Computed values

Compound & Symmetry & Case & Functional & Remark & Result \\
\hline
wurtzite Al$_{0.67}$Sc$_{0.33}$N with 8.33% Ga on the cation sublattice & - & (0001) film at -3% biaxial strain, one quasi-random Al28Sc16Ga4N48 cell & DFT (PBEsol) & not checked against measurements & open-circuit longitudinal sound velocity along the c axis 8.91 km/s \\
the gas-phase dissociative ionization e⁻ + NFCl → NF + Cl⁺ + 2 e⁻ & - & - & CCSD(T)//ωB97X-D3(BJ) & not checked against measurements & thermodynamic threshold (T = 0 K) 14.84 eV \\
amorphous Ga$_{2}$O$_{3}$ & - & Ga atom (neighbours O at 1.84, 1.85, 1.87 and 1.91 Å; nearest metal Ga at 3.20 Å; 4.09 Å from the defect) at an O vacancy (charge +1; the missing O was bonded to 4 Ga; nearest metals Ga at 1.7 Å, Ga at 2.1 Å, Ga at 2.2 Å, Ga at 2.3 Å and Ga at 3.3 Å) & HSE06 on r2SCAN geometries & not checked against measurements; a learned potential made the glass; this method's Ga and In couplings were 30 to 70% too small in two measured radicals; the isotropic part lacks core polarization; this form is never the stable one in HSE06 & ⁶⁹Ga isotropic hyperfine coupling constant 123 MHz; principal value of A(⁶⁹Ga) with the smallest magnitude 119 MHz; ⁶⁹Ga hyperfine principal value (intermediate in magnitude) 119 MHz; ⁶⁹Ga hyperfine principal value (largest in magnitude) 130 MHz \\
amorphous indium gallium zinc oxide with an atomic ratio of In:Ga:Zn = 1:1:4 & - & O atom (neighbours Ga at 1.85 Å (which has 3 O), Ga at 1.86 Å (4 O), Zn at 2.01 Å (4 O); 3.22 Å from the defect) at an O vacancy holding one H (charge 0; as H on metal; the missing O was bonded to 1 Ga and 2 Zn; nearest metals Ga at 1.8 Å, Zn at 1.9 Å, Zn at 2.1 Å, Zn at 3.2 Å and Zn at 3.2 Å) & HSE06 on r2SCAN geometries & not checked against measurements; a learned potential made the glass; this form is never the stable one in HSE06 & Fermi contact coupling A$_{iso}$ of ¹⁷O -45.1 MHz; smallest-magnitude principal component of the oxygen-17 hyperfine interaction -30.5 MHz; intermediate-magnitude ¹⁷O A-tensor principal component -30.8 MHz; principal ¹⁷O hyperfine coupling constant of largest magnitude -73.9 MHz \\
the gas-phase dissociative ionization e⁻ + ZnCl → Zn + Cl⁺ + 2 e⁻ & - & - & B2GP-PLYP-D3(BJ)//ωB97X-D3(BJ) & not checked against measurements & thermodynamic threshold (T = 0 K) 14.99 eV \\
amorphous indium gallium zinc oxide with an atomic ratio of In:Ga:Zn = 2:1:3 & - & O atom (bonded to 1 In and 3 Zn; 3.28 Å from the defect) at interstitial H (charge +1; as a hydroxyl; nearest metals Zn at 2.3 Å, In at 2.3 Å, Zn at 2.4 Å, Ga at 2.7 Å and Zn at 3.0 Å) & LAK on r2SCAN geometries & such values missed their lab check; a learned potential made the glass & nuclear quadrupole coupling constant C_Q of ¹⁷O -2.55 MHz \\
W_3 cluster adsorbed on Al(111) & - & lowest form found, unreacted with the surface & r2SCAN+rVV10 & this method missed its lab check; includes a reaction with the surface & detachment energy of one atom to an isolated adatom 2.75 eV \\
pair of neutral Na and La atoms in vacuum & - & lowest electronic state found, classical scattering by the repulsive part of the potential, by centre-of-mass energy & scalar-relativistic ωB97M-V & not checked against measurements & MTCS at 100 eV 3.92 Å²; MTCS at 300 eV 2.21 Å²; MTCS at 1000 eV 1.12 Å²; MTCS at 3000 eV 0.527 Å² \\
gaseous AlClI & - & name: chloroiodoaluminium & ωB97M-V//ωB97X-D3(BJ) & - & energy of the relaxed cation relative to the cation at the neutral geometry -0.91 eV; energy of the relaxed anion relative to the anion at the neutral geometry -0.62 eV \\
AlMe2Cl adsorbed on fluorinated monoclinic HfO2(001), with 7.6 bridging F per nm² & - & coverage 0.95 per nm², intact & RPBE-D3//r2SCAN+rVV10 & not checked against measurements; one of several forms of this termination; counts from the monomer, though the vapour can be largely dimers; the surface is metastable, as it has a lower form & binding energy to the surface (negative if bound) -1.63 eV \\
clean (111) surface of copper & - & reaction [C4H9S]* + HfCp(NMe2)3 → NMe2* + [C4H9S]Hf(C5H5)(NMe2)2* (HfCp(NMe2)3 = (cyclopentadienyl)tris(dimethylamido)hafnium) at a full inhibitor layer of diethyl sulfide (bound by Et2S → C4H9S* + ½ H2; 2.7 per nm²), less one molecule per cell,, 1.48 nm² cell, gas at 10 Pa & transition-state theory on rev-vdW-DF2//r2SCAN+rVV10 & not checked against measurements; an unconfirmed saddle; the product can fall back, so it assumes a further step that takes 1 s; with estimated vibrations & log10(r$_{net}$ / s⁻¹) per site at 150 °C, competing reactions neglected -21.7; log10(r$_{net}$ / s⁻¹) per site at 250 °C, competing reactions neglected -20.5; log10(r$_{net}$ / s⁻¹) per site at 350 °C, competing reactions neglected -19.7 \\
hydroxylated MgO(111), with 13.1 bridging OH per nm² & - & band of the rock of CH3 bonded to Si (the highest in wavenumber of 3 such; 3 modes per cell) at the reacting site after the step O-H* + SiMe3(NMe2) → O-SiMe3* + HNMe2, 0.9 nm² cell & DFT (PBEsol) & not checked against measurements; the product may have lower forms; rough, from few k-points & in-plane IR intensity per cell (x + y) 250 km/mol \\
gas-phase reaction Rh(MeCp)(cod) → Rh(MeCp) + cod & - & cod: 1,5-cyclooctadiene & PBE0-D3(BJ) & - & shortest Rh-C distance to the leaving ligand in the reactant 2.097 Å; d$_{max}$(Rh-C) to the leaving ligand in the reactant 2.112 Å; total bond order to the leaving ligand (Wiberg-Mayer analysis) 2.03; atoms-in-molecules (AIM) charge on the leaving ligand in the reactant -0.23 e; ΔE$_{elec}$ for dissociation into unrelaxed fragments 503 kJ/mol \\
a single Al adatom on bare tetragonal W2N(001), of the β-Mo2N type & - & - & rev-vdW-DF2 & the surface is metastable, as it has a lower form & shortest interatomic distance to W at the equilibrium adsorption site (lowest in energy) 2.67 Å; height above the topmost atom of the clean surface at the most stable adsorption site 1.40 Å; Bader charge in the most favourable adsorption site 0.71 e; adatom local spin magnetic moment, magnitude, by Hirshfeld analysis at the energetically most favorable site 0.00 Bohr magnetons \\
gaseous CF3NF2⁻ & - & doublet, much stretched, anion of: pentafluoromethylamine & ωB97X-D3(BJ) & - & lowest Hirshfeld partial charge on any F atom -0.52 e; most positive F net atomic charge by Hirshfeld partitioning -0.11 e; C partial atomic charge (Hirshfeld) 0.17 e; N partial atomic charge (Hirshfeld) -0.18 e; min. Hirshfeld spin on one F atom 0.00; highest Hirshfeld atomic spin density on any F atom 0.34 \\
polar o-ZrO$_{2}$ with 6.25% of the cations replaced by Sr and 3.12% of the O sites left vacant as compensation & - & stress-free, one quasi-random Zr30Sr2O62 cell & HSE06 on r2SCAN+rVV10 geometries & not checked against measurements & computed electronic band gap (counting any defect levels) 5.04 eV \\
amorphous oxide of In and Zn in the atomic ratio 1:1 & - & O atom (bonded to 2 In and 2 Zn; 3.33 Å from the defect) at interstitial H (charge -1; as a hydroxyl; nearest metals Zn at 2.0 Å, In at 2.4 Å, In at 2.7 Å, In at 2.7 Å and In at 3.0 Å) & DFT (r2SCAN) & such values missed their lab check; a learned potential made the glass; metals trap two of the electrons, and in HSE06 such forms are almost never as stable as charge +1 & nuclear quadrupole coupling constant C_Q of ¹⁷O -1.59 MHz; asymmetry parameter of the nuclear quadrupole interaction 0.84 \\
the gas-phase reaction BiH2(iBu) → BiH + isobutane & - & - & PBE0-D3(BJ) & - & absolute wavenumber of the transition state's imaginary normal mode 1202 1/cm; Bi-H distance of the breaking bond at the TS 1.814 Å; Bi-C distance of the breaking bond at the TS 2.532 Å; C-H distance of the forming bond at the TS 1.551 Å \\
the gas-phase silylation Ta(CH3)3Cl2 + Si2H6 → Ta(SiH3)(CH3)3Cl + SiH3Cl & - & - & PBE0-D3(BJ)//ωB97X-D3(BJ) & not checked against measurements & enthalpy of activation at 298 K (singlet pathway, from separated reactants) 161.5 kJ/mol \\
gaseous Cu(O2CH)2 & - & name: bis(formato)copper & ωB97X-D3(BJ) & - & centre-to-ligand Cu–O distance 1.988 Å; smallest O–Cu–O bond angle 66 °; maximum O-Cu-O angle 180 ° \\
a fault with a vector of about [0.56 -0.63 0.5], which began as the Al-rich antiphase boundary on (2 1 0) with displacement vector 1/2[1 -1 1] in CsCl-type NiAl & - & - & DFT (r2SCAN) & not checked against measurements; it slid to another displacement vector as it relaxed & specific energy of the antiphase boundary, referenced to an elemental aluminum reservoir 0.430 J m-2 \\
diamond-cubic Ge & Fd-3m & N on Ge's site next to interstitial O, in its lowest form at each charge & hybrid DFT (HSE06) & a charge isn't stable at this strain & thermodynamic transition level +1/0 above the valence band edge for +2% biaxial strain on (001), in the most stable defect orientation -0.088 eV \\
pre-reactive complex in the gas-phase reaction of Al(CH$_{3}$)$_{3}$ with SiH$_{3}$OH to give Al(OSiH$_{3}$)(CH$_{3}$)$_{2}$ and CH$_{4}$ & - & singlet; second reactant: a molecular model of a lone silanol, in its smallest model; surface modeled: silica & ωB97X-D3(BJ) & - & distance between the H and C atoms that become bonded in the reaction 2.82 Å; MBO(H–C) for the bond formed during the reaction 0.00 \\
Σ51 (117)[1-10] symmetric tilt grain boundary in rock-salt TiC & - & - & RPBE & not checked against measurements & grain boundary energy per unit area 1.715 J m-2 \\